{"formula": "gaseous W(NH2)3", "case": "name: triamidotungsten", "xc": "binary-encounter-Bethe (BEB) theory on Hartree-Fock orbitals with an ωB97M-V threshold", "remark": "not checked against measurements; Hartree-Fock's electronic state may differ from DFT's", "electron-impact ionization rate coefficient (Maxwellian electrons, kT = 2 eV) [m³/s]": 7.5e-16, "electron-impact ionization rate coefficient (Maxwellian electrons, kT = 3 eV) [m³/s]": 4.6e-15, "electron-impact ionization rate coefficient (Maxwellian electrons, kT = 5 eV) [m³/s]": 2.4e-14, "electron-impact ionization rate coefficient (Maxwellian electrons, kT = 10 eV) [m³/s]": 1.1e-13}
{"formula": "gaseous GeF", "case": "name: fluorogermylidyne radical", "xc": "binary-encounter-Bethe (BEB) theory on Hartree-Fock orbitals with an ωB97M-V threshold", "remark": "not checked against measurements", "electron-impact ionization rate coefficient (Maxwellian electrons, kT = 2 eV) [m³/s]": 4.8e-16, "electron-impact ionization rate coefficient (Maxwellian electrons, kT = 3 eV) [m³/s]": 2.4e-15, "electron-impact ionization rate coefficient (Maxwellian electrons, kT = 5 eV) [m³/s]": 1e-14, "electron-impact ionization rate coefficient (Maxwellian electrons, kT = 10 eV) [m³/s]": 3.9e-14}
{"formula": "gaseous Hmmp", "case": "name: 1-methoxy-2-methyl-2-propanol", "xc": "binary-encounter-Bethe (BEB) theory on Hartree-Fock orbitals with an ωB97M-V threshold", "remark": "not checked against measurements", "electron-impact ionization rate coefficient (Maxwellian electrons, kT = 2 eV) [m³/s]": 1.8e-16, "electron-impact ionization rate coefficient (Maxwellian electrons, kT = 3 eV) [m³/s]": 1.8e-15, "electron-impact ionization rate coefficient (Maxwellian electrons, kT = 5 eV) [m³/s]": 1.5e-14, "electron-impact ionization rate coefficient (Maxwellian electrons, kT = 10 eV) [m³/s]": 9.1e-14}
{"formula": "gaseous ZnMe(NEtMe)", "case": "name: (ethylmethylamido)(methyl)zinc", "xc": "binary-encounter-Bethe (BEB) theory on Hartree-Fock orbitals with an ωB97M-V threshold", "remark": "not checked against measurements", "electron-impact ionization rate coefficient (Maxwellian electrons, kT = 2 eV) [m³/s]": 6.9e-16, "electron-impact ionization rate coefficient (Maxwellian electrons, kT = 3 eV) [m³/s]": 4.2e-15, "electron-impact ionization rate coefficient (Maxwellian electrons, kT = 5 eV) [m³/s]": 2.3e-14, "electron-impact ionization rate coefficient (Maxwellian electrons, kT = 10 eV) [m³/s]": 1.1e-13}
{"formula": "gaseous Rh(CO)(CNMe)", "case": "name: carbonyl(methyl isocyanide)rhodium", "xc": "binary-encounter-Bethe (BEB) theory on Hartree-Fock orbitals with an ωB97M-V threshold", "remark": "not checked against measurements; Hartree-Fock's electronic state may differ from DFT's", "electron-impact ionization rate coefficient (Maxwellian electrons, kT = 2 eV) [m³/s]": 8.6e-16, "electron-impact ionization rate coefficient (Maxwellian electrons, kT = 3 eV) [m³/s]": 4.7e-15, "electron-impact ionization rate coefficient (Maxwellian electrons, kT = 5 eV) [m³/s]": 2.3e-14, "electron-impact ionization rate coefficient (Maxwellian electrons, kT = 10 eV) [m³/s]": 1e-13}
{"formula": "gaseous MoCl5", "case": "name: molybdenum pentachloride", "xc": "binary-encounter-Bethe (BEB) theory on Hartree-Fock orbitals with an ωB97M-V threshold", "remark": "not checked against measurements; its ionization threshold is unsure; Hartree-Fock's electronic state may differ from DFT's", "electron-impact ionization rate coefficient (Maxwellian electrons, kT = 2 eV) [m³/s]": 2.6e-16, "electron-impact ionization rate coefficient (Maxwellian electrons, kT = 3 eV) [m³/s]": 2.7e-15, "electron-impact ionization rate coefficient (Maxwellian electrons, kT = 5 eV) [m³/s]": 2.1e-14, "electron-impact ionization rate coefficient (Maxwellian electrons, kT = 10 eV) [m³/s]": 1.2e-13}
{"formula": "gaseous SiMe2(NC4H8)", "case": "name: dimethyl(pyrrolidino)silicon", "xc": "binary-encounter-Bethe (BEB) theory on Hartree-Fock orbitals with an ωB97M-V threshold", "remark": "not checked against measurements", "electron-impact ionization rate coefficient (Maxwellian electrons, kT = 2 eV) [m³/s]": 1.2e-15, "electron-impact ionization rate coefficient (Maxwellian electrons, kT = 3 eV) [m³/s]": 6e-15, "electron-impact ionization rate coefficient (Maxwellian electrons, kT = 5 eV) [m³/s]": 3.1e-14, "electron-impact ionization rate coefficient (Maxwellian electrons, kT = 10 eV) [m³/s]": 1.5e-13}
{"formula": "gaseous Mo(C2H4)(CO)5", "case": "name: pentacarbonyl(ethylene)molybdenum", "xc": "binary-encounter-Bethe (BEB) theory on Hartree-Fock orbitals with an ωB97M-V threshold", "remark": "not checked against measurements; Hartree-Fock's electronic state may differ from DFT's", "electron-impact ionization rate coefficient (Maxwellian electrons, kT = 2 eV) [m³/s]": 9.3e-16, "electron-impact ionization rate coefficient (Maxwellian electrons, kT = 3 eV) [m³/s]": 5.4e-15, "electron-impact ionization rate coefficient (Maxwellian electrons, kT = 5 eV) [m³/s]": 2.9e-14, "electron-impact ionization rate coefficient (Maxwellian electrons, kT = 10 eV) [m³/s]": 1.4e-13}
{"formula": "gaseous Mo(OMe)", "case": "name: methoxomolybdenum", "xc": "binary-encounter-Bethe (BEB) theory on Hartree-Fock orbitals with an ωB97M-V threshold", "remark": "not checked against measurements; Hartree-Fock's electronic state may differ from DFT's", "electron-impact ionization rate coefficient (Maxwellian electrons, kT = 2 eV) [m³/s]": 7.7e-16, "electron-impact ionization rate coefficient (Maxwellian electrons, kT = 3 eV) [m³/s]": 4.2e-15, "electron-impact ionization rate coefficient (Maxwellian electrons, kT = 5 eV) [m³/s]": 2e-14, "electron-impact ionization rate coefficient (Maxwellian electrons, kT = 10 eV) [m³/s]": 8.3e-14}
{"formula": "gaseous Si(NMe2)(OMe)3", "case": "name: (dimethylamino)trimethoxysilane", "xc": "binary-encounter-Bethe (BEB) theory on Hartree-Fock orbitals with an ωB97M-V threshold", "remark": "not checked against measurements", "electron-impact ionization rate coefficient (Maxwellian electrons, kT = 2 eV) [m³/s]": 4.2e-16, "electron-impact ionization rate coefficient (Maxwellian electrons, kT = 3 eV) [m³/s]": 3.3e-15, "electron-impact ionization rate coefficient (Maxwellian electrons, kT = 5 eV) [m³/s]": 2.3e-14, "electron-impact ionization rate coefficient (Maxwellian electrons, kT = 10 eV) [m³/s]": 1.3e-13}
{"formula": "gaseous CH2OH", "case": "name: hydroxymethyl radical", "xc": "binary-encounter-Bethe (BEB) theory on Hartree-Fock orbitals with an ωB97M-V threshold", "remark": "not checked against measurements", "electron-impact ionization rate coefficient (Maxwellian electrons, kT = 2 eV) [m³/s]": 1.9e-16, "electron-impact ionization rate coefficient (Maxwellian electrons, kT = 3 eV) [m³/s]": 1.1e-15, "electron-impact ionization rate coefficient (Maxwellian electrons, kT = 5 eV) [m³/s]": 5.7e-15, "electron-impact ionization rate coefficient (Maxwellian electrons, kT = 10 eV) [m³/s]": 2.8e-14}
{"formula": "gaseous MoH(CO)5", "case": "name: pentacarbonylhydridomolybdenum", "xc": "binary-encounter-Bethe (BEB) theory on Hartree-Fock orbitals with an ωB97M-V threshold", "remark": "not checked against measurements; its ionization threshold is unsure; Hartree-Fock's electronic state may differ from DFT's", "electron-impact ionization rate coefficient (Maxwellian electrons, kT = 2 eV) [m³/s]": 5.3e-16, "electron-impact ionization rate coefficient (Maxwellian electrons, kT = 3 eV) [m³/s]": 3.5e-15, "electron-impact ionization rate coefficient (Maxwellian electrons, kT = 5 eV) [m³/s]": 2e-14, "electron-impact ionization rate coefficient (Maxwellian electrons, kT = 10 eV) [m³/s]": 1e-13}
{"formula": "gaseous AlCl2(AsH3)", "case": "name: (arsine)dichloroaluminium", "xc": "binary-encounter-Bethe (BEB) theory on Hartree-Fock orbitals with an ωB97M-V threshold", "remark": "not checked against measurements", "electron-impact ionization rate coefficient (Maxwellian electrons, kT = 2 eV) [m³/s]": 7.6e-16, "electron-impact ionization rate coefficient (Maxwellian electrons, kT = 3 eV) [m³/s]": 4.6e-15, "electron-impact ionization rate coefficient (Maxwellian electrons, kT = 5 eV) [m³/s]": 2.5e-14, "electron-impact ionization rate coefficient (Maxwellian electrons, kT = 10 eV) [m³/s]": 1.1e-13}
{"formula": "gaseous P(NH2)2", "case": "name: diamidophosphorus", "xc": "binary-encounter-Bethe (BEB) theory on Hartree-Fock orbitals with an ωB97M-V threshold", "remark": "not checked against measurements", "electron-impact ionization rate coefficient (Maxwellian electrons, kT = 2 eV) [m³/s]": 7.8e-16, "electron-impact ionization rate coefficient (Maxwellian electrons, kT = 3 eV) [m³/s]": 3.8e-15, "electron-impact ionization rate coefficient (Maxwellian electrons, kT = 5 eV) [m³/s]": 1.7e-14, "electron-impact ionization rate coefficient (Maxwellian electrons, kT = 10 eV) [m³/s]": 7.1e-14}
{"formula": "gaseous RuF(CO)2", "case": "name: dicarbonylfluororuthenium", "xc": "binary-encounter-Bethe (BEB) theory on Hartree-Fock orbitals with an ωB97M-V threshold", "remark": "not checked against measurements; Hartree-Fock's electronic state may differ from DFT's", "electron-impact ionization rate coefficient (Maxwellian electrons, kT = 2 eV) [m³/s]": 1.2e-16, "electron-impact ionization rate coefficient (Maxwellian electrons, kT = 3 eV) [m³/s]": 1.1e-15, "electron-impact ionization rate coefficient (Maxwellian electrons, kT = 5 eV) [m³/s]": 8.8e-15, "electron-impact ionization rate coefficient (Maxwellian electrons, kT = 10 eV) [m³/s]": 5.4e-14}
{"formula": "gaseous Rh(C5Me5)", "case": "name: (pentamethylcyclopentadienyl)rhodium", "xc": "binary-encounter-Bethe (BEB) theory on Hartree-Fock orbitals with an ωB97M-V threshold", "remark": "not checked against measurements; Hartree-Fock's electronic state may differ from DFT's", "electron-impact ionization rate coefficient (Maxwellian electrons, kT = 2 eV) [m³/s]": 2.8e-15, "electron-impact ionization rate coefficient (Maxwellian electrons, kT = 3 eV) [m³/s]": 1.3e-14, "electron-impact ionization rate coefficient (Maxwellian electrons, kT = 5 eV) [m³/s]": 5.6e-14, "electron-impact ionization rate coefficient (Maxwellian electrons, kT = 10 eV) [m³/s]": 2.4e-13}
{"formula": "gaseous SbCl3(OH2)", "case": "name: aquatrichloroantimony", "xc": "binary-encounter-Bethe (BEB) theory on Hartree-Fock orbitals with an ωB97M-V threshold", "remark": "not checked against measurements", "electron-impact ionization rate coefficient (Maxwellian electrons, kT = 2 eV) [m³/s]": 2.7e-16, "electron-impact ionization rate coefficient (Maxwellian electrons, kT = 3 eV) [m³/s]": 2.6e-15, "electron-impact ionization rate coefficient (Maxwellian electrons, kT = 5 eV) [m³/s]": 1.9e-14, "electron-impact ionization rate coefficient (Maxwellian electrons, kT = 10 eV) [m³/s]": 1e-13}
{"formula": "gaseous In(O2CH)2", "case": "name: bis(formato)indium", "xc": "binary-encounter-Bethe (BEB) theory on Hartree-Fock orbitals with an ωB97M-V threshold", "remark": "not checked against measurements", "electron-impact ionization rate coefficient (Maxwellian electrons, kT = 2 eV) [m³/s]": 2.1e-16, "electron-impact ionization rate coefficient (Maxwellian electrons, kT = 3 eV) [m³/s]": 1.6e-15, "electron-impact ionization rate coefficient (Maxwellian electrons, kT = 5 eV) [m³/s]": 1.1e-14, "electron-impact ionization rate coefficient (Maxwellian electrons, kT = 10 eV) [m³/s]": 6.4e-14}
{"formula": "gaseous WCp(CO)2(NO)", "case": "name: dicarbonyl(cyclopentadienyl)(nitrosyl)tungsten", "xc": "binary-encounter-Bethe (BEB) theory on Hartree-Fock orbitals with an ωB97M-V threshold", "remark": "not checked against measurements; Hartree-Fock's electronic state may differ from DFT's", "electron-impact ionization rate coefficient (Maxwellian electrons, kT = 2 eV) [m³/s]": 1.1e-15, "electron-impact ionization rate coefficient (Maxwellian electrons, kT = 3 eV) [m³/s]": 6.4e-15, "electron-impact ionization rate coefficient (Maxwellian electrons, kT = 5 eV) [m³/s]": 3.3e-14, "electron-impact ionization rate coefficient (Maxwellian electrons, kT = 10 eV) [m³/s]": 1.6e-13}
{"formula": "gaseous Mo(MeCp)(CO)2(NO)", "case": "name: dicarbonyl(methylcyclopentadienyl)(nitrosyl)molybdenum", "xc": "binary-encounter-Bethe (BEB) theory on Hartree-Fock orbitals with an ωB97M-V threshold", "remark": "not checked against measurements; its ionization threshold is unsure; Hartree-Fock's electronic state may differ from DFT's", "electron-impact ionization rate coefficient (Maxwellian electrons, kT = 2 eV) [m³/s]": 1.3e-15, "electron-impact ionization rate coefficient (Maxwellian electrons, kT = 3 eV) [m³/s]": 7.4e-15, "electron-impact ionization rate coefficient (Maxwellian electrons, kT = 5 eV) [m³/s]": 3.8e-14, "electron-impact ionization rate coefficient (Maxwellian electrons, kT = 10 eV) [m³/s]": 1.8e-13}
{"formula": "gaseous MoSF", "case": "name: fluorosulfidomolybdenum", "xc": "binary-encounter-Bethe (BEB) theory on Hartree-Fock orbitals with an ωB97M-V threshold", "remark": "not checked against measurements; Hartree-Fock's electronic state may differ from DFT's", "electron-impact ionization rate coefficient (Maxwellian electrons, kT = 2 eV) [m³/s]": 3.1e-16, "electron-impact ionization rate coefficient (Maxwellian electrons, kT = 3 eV) [m³/s]": 2.3e-15, "electron-impact ionization rate coefficient (Maxwellian electrons, kT = 5 eV) [m³/s]": 1.4e-14, "electron-impact ionization rate coefficient (Maxwellian electrons, kT = 10 eV) [m³/s]": 6.6e-14}
{"formula": "gaseous TaH2Cl2", "case": "name: dichlorodihydridotantalum", "xc": "binary-encounter-Bethe (BEB) theory on Hartree-Fock orbitals with an ωB97M-V threshold", "remark": "not checked against measurements; Hartree-Fock's electronic state may differ from DFT's", "electron-impact ionization rate coefficient (Maxwellian electrons, kT = 2 eV) [m³/s]": 3e-16, "electron-impact ionization rate coefficient (Maxwellian electrons, kT = 3 eV) [m³/s]": 2.3e-15, "electron-impact ionization rate coefficient (Maxwellian electrons, kT = 5 eV) [m³/s]": 1.5e-14, "electron-impact ionization rate coefficient (Maxwellian electrons, kT = 10 eV) [m³/s]": 8.1e-14}
{"formula": "gaseous Ru(NH3)", "case": "name: ammineruthenium", "xc": "binary-encounter-Bethe (BEB) theory on Hartree-Fock orbitals with an ωB97M-V threshold", "remark": "not checked against measurements; Hartree-Fock's electronic state may differ from DFT's; a ground state's spin is unsure", "electron-impact ionization rate coefficient (Maxwellian electrons, kT = 2 eV) [m³/s]": 3.1e-15, "electron-impact ionization rate coefficient (Maxwellian electrons, kT = 3 eV) [m³/s]": 1.1e-14, "electron-impact ionization rate coefficient (Maxwellian electrons, kT = 5 eV) [m³/s]": 3.5e-14, "electron-impact ionization rate coefficient (Maxwellian electrons, kT = 10 eV) [m³/s]": 1.1e-13}
{"formula": "gaseous CCl4", "case": "name: carbon tetrachloride", "xc": "binary-encounter-Bethe (BEB) theory on Hartree-Fock orbitals with an ωB97M-V threshold", "remark": "not checked against measurements", "electron-impact ionization rate coefficient (Maxwellian electrons, kT = 2 eV) [m³/s]": 2.1e-16, "electron-impact ionization rate coefficient (Maxwellian electrons, kT = 3 eV) [m³/s]": 2.1e-15, "electron-impact ionization rate coefficient (Maxwellian electrons, kT = 5 eV) [m³/s]": 1.6e-14, "electron-impact ionization rate coefficient (Maxwellian electrons, kT = 10 eV) [m³/s]": 9.1e-14}
{"formula": "gaseous MoCl2(NCMe)", "case": "name: (acetonitrile)dichloromolybdenum", "xc": "binary-encounter-Bethe (BEB) theory on Hartree-Fock orbitals with an ωB97M-V threshold", "remark": "not checked against measurements; Hartree-Fock's electronic state may differ from DFT's", "electron-impact ionization rate coefficient (Maxwellian electrons, kT = 2 eV) [m³/s]": 3.2e-16, "electron-impact ionization rate coefficient (Maxwellian electrons, kT = 3 eV) [m³/s]": 2.8e-15, "electron-impact ionization rate coefficient (Maxwellian electrons, kT = 5 eV) [m³/s]": 1.9e-14, "electron-impact ionization rate coefficient (Maxwellian electrons, kT = 10 eV) [m³/s]": 1.1e-13}
{"formula": "gaseous MoO(OMe)2", "case": "name: dimethoxooxomolybdenum", "xc": "binary-encounter-Bethe (BEB) theory on Hartree-Fock orbitals with an ωB97M-V threshold", "remark": "not checked against measurements; Hartree-Fock's electronic state may differ from DFT's; a ground state's spin is unsure", "electron-impact ionization rate coefficient (Maxwellian electrons, kT = 2 eV) [m³/s]": 5.9e-16, "electron-impact ionization rate coefficient (Maxwellian electrons, kT = 3 eV) [m³/s]": 3.4e-15, "electron-impact ionization rate coefficient (Maxwellian electrons, kT = 5 eV) [m³/s]": 1.8e-14, "electron-impact ionization rate coefficient (Maxwellian electrons, kT = 10 eV) [m³/s]": 9.2e-14}
{"formula": "gaseous InHCl2", "case": "name: dichlorohydridoindium", "xc": "binary-encounter-Bethe (BEB) theory on Hartree-Fock orbitals with an ωB97M-V threshold", "remark": "not checked against measurements", "electron-impact ionization rate coefficient (Maxwellian electrons, kT = 2 eV) [m³/s]": 1.7e-16, "electron-impact ionization rate coefficient (Maxwellian electrons, kT = 3 eV) [m³/s]": 1.7e-15, "electron-impact ionization rate coefficient (Maxwellian electrons, kT = 5 eV) [m³/s]": 1.3e-14, "electron-impact ionization rate coefficient (Maxwellian electrons, kT = 10 eV) [m³/s]": 7.1e-14}
{"formula": "gaseous GeMeI", "case": "name: iodo(methyl)germanium", "xc": "binary-encounter-Bethe (BEB) theory on Hartree-Fock orbitals with an ωB97M-V threshold", "remark": "not checked against measurements", "electron-impact ionization rate coefficient (Maxwellian electrons, kT = 2 eV) [m³/s]": 7.7e-16, "electron-impact ionization rate coefficient (Maxwellian electrons, kT = 3 eV) [m³/s]": 5e-15, "electron-impact ionization rate coefficient (Maxwellian electrons, kT = 5 eV) [m³/s]": 2.6e-14, "electron-impact ionization rate coefficient (Maxwellian electrons, kT = 10 eV) [m³/s]": 1.1e-13}
{"formula": "gaseous NiOI", "case": "name: iodooxonickel", "xc": "binary-encounter-Bethe (BEB) theory on Hartree-Fock orbitals with an ωB97M-V threshold", "remark": "not checked against measurements; its ionization threshold is unsure; Hartree-Fock's electronic state may differ from DFT's", "electron-impact ionization rate coefficient (Maxwellian electrons, kT = 2 eV) [m³/s]": 4.5e-16, "electron-impact ionization rate coefficient (Maxwellian electrons, kT = 3 eV) [m³/s]": 3.2e-15, "electron-impact ionization rate coefficient (Maxwellian electrons, kT = 5 eV) [m³/s]": 1.7e-14, "electron-impact ionization rate coefficient (Maxwellian electrons, kT = 10 eV) [m³/s]": 7.6e-14}
{"formula": "gaseous SnMe2(CF3)", "case": "name: dimethyl(trifluoromethyl)tin", "xc": "binary-encounter-Bethe (BEB) theory on Hartree-Fock orbitals with an ωB97M-V threshold", "remark": "not checked against measurements", "electron-impact ionization rate coefficient (Maxwellian electrons, kT = 2 eV) [m³/s]": 3.9e-16, "electron-impact ionization rate coefficient (Maxwellian electrons, kT = 3 eV) [m³/s]": 2.6e-15, "electron-impact ionization rate coefficient (Maxwellian electrons, kT = 5 eV) [m³/s]": 1.6e-14, "electron-impact ionization rate coefficient (Maxwellian electrons, kT = 10 eV) [m³/s]": 8.3e-14}
{"formula": "gaseous N2H", "case": "name: diazenyl radical", "xc": "binary-encounter-Bethe (BEB) theory on Hartree-Fock orbitals with an ωB97M-V threshold", "remark": "not checked against measurements", "electron-impact ionization rate coefficient (Maxwellian electrons, kT = 2 eV) [m³/s]": 6.9e-17, "electron-impact ionization rate coefficient (Maxwellian electrons, kT = 3 eV) [m³/s]": 5.2e-16, "electron-impact ionization rate coefficient (Maxwellian electrons, kT = 5 eV) [m³/s]": 3.4e-15, "electron-impact ionization rate coefficient (Maxwellian electrons, kT = 10 eV) [m³/s]": 1.9e-14}
{"formula": "gaseous CoCp(CO)(PH3)", "case": "name: carbonyl(cyclopentadienyl)(phosphine)cobalt", "xc": "binary-encounter-Bethe (BEB) theory on Hartree-Fock orbitals with an ωB97M-V threshold", "remark": "not checked against measurements; its ionization threshold is unsure; Hartree-Fock's electronic state may differ from DFT's", "electron-impact ionization rate coefficient (Maxwellian electrons, kT = 2 eV) [m³/s]": 1.1e-15, "electron-impact ionization rate coefficient (Maxwellian electrons, kT = 3 eV) [m³/s]": 5.6e-15, "electron-impact ionization rate coefficient (Maxwellian electrons, kT = 5 eV) [m³/s]": 2.9e-14, "electron-impact ionization rate coefficient (Maxwellian electrons, kT = 10 eV) [m³/s]": 1.4e-13}